First-principles data

We ran r2SCAN meta-GGA on Cd2Hg2Mg3Se10Zn3 (space group Pm) and found that its average electron effective mass is 0.11 m_e.